{"compound": "freestanding ZrO2 membrane with (010) faces and 6 cation layers, derived from the polar oIII polymorph (Pca2_1)", "system": "polarization along c, 2×1 supercell of 54 Å², unpassivated, 1 Sr on Zr sites plus 1 V_O, dopants in the central layers", "method": "r²SCAN on r²SCAN+rVV10 geometries", "remark": "not checked against measurements; includes a rearrangement of a face", "solution energy (taking up rock-salt SrO and giving off monoclinic ZrO2) [eV per Sr]": -0.228, "magnitude of the change on doping in the vacuum-level step [eV]": 1.19}